Simulation summary

According to WC, Pd2Ni2SiGe3 (Pm, No. 6) (2/2 SL) (remark: doubtful: it includes the strain energy of another functional's geometry) has a formation energy of -0.44 eV per atom.
At the MACE-MPA-0+D3(BJ) (machine-learned potential) level, a 2D sheet of Ga2TeSe (bilayer, parallel stacking, Te over Ga) shows a binding energy of the two layers of 0.343 J/m².
According to rev-vdW-DF2, MnSSe (P2/m, No. 10) has a lattice constant a of 5.635 Å, a lattice constant b of 3.346 Å, a lattice constant c of 5.885 Å, a density of 4.968 g/cm³, a mean distance to the nearest neighbour of 2.365 Å and a β of the conventional cell of 90.58 °.
According to PBE+D3(BJ), a 2D sheet of lead diiodide has a lattice constant a of 4.545 Å, a mean distance to the nearest neighbour of 3.244 Å and a height between the outermost atoms of 3.813 Å.
According to DFT-LDA, a sheet of VS2 (two layers, turned 180°, S over V) has a density of states within about 0.2 eV of the Fermi level of 0.908 states/eV per atom, a largest spin moment on one atom of 0.011 μB and a spin polarisation near the Fermi level of -3.71 %.
At the PET-OMat-S (machine-learned potential) level, Ga2Al2P2AsSb (C2, No. 5) (1/1 SL) shows a volume of 23.6 Å³ per atom.
At the GGA-PBEsol level, lead hafnium titanium nitride (Pb2HfTiN4) (Cm, No. 8) (1/1 SL) shows a transverse speed of sound in a polycrystal of 2.027 km/s and an elastic Debye temperature of 264.5 K.
At the revPBE+D3(BJ) level, a 2D sheet of antimony(III) selenide shows an electron affinity of 4.66 eV.
According to PBE+D3(BJ), a 2D sheet of SnSeTe (bilayer, parallel stacking, Te over Se) has a lattice constant a of 3.929 Å, a mean distance to the nearest neighbour of 2.819 Å, a height between the outermost atoms of 10.54 Å and a spacing of the two layers' centres of 7.112 Å.
According to GGA-PBEsol, α-moly disilicide (I4/mmm, No. 139) has a density of states within about 0.4 eV of the Fermi level of 0.122 states/eV per atom.
At the DFT-LDA level, a 2D sheet of cobalt(IV) oxide (2L, θ = 180°, O atop O) shows a density of states within about 0.2 eV of the Fermi level of 0.876 states/eV per atom, a spin polarisation near the Fermi level of -50.51 % and a largest spin moment on one atom of 0.614 μB.
According to MACE-MPA-0 (machine-learned potential), magnesium mercury selenide (MgHg2Se3) (C2, No. 5) (remark: doubtful: it relaxed to a cell whose proportions differ from the given one's by over 8%) has a bulk modulus of 17 GPa.